Calculated properties

* triclinic Pb8Ge7RuF48 [P-1, no. 2]: PBE0 formation energy -2.52 eV/atom
* triclinic Ti8SiO3(CO3)15 [P1, no. 1]: r2SCANh formation energy -2.04 eV/atom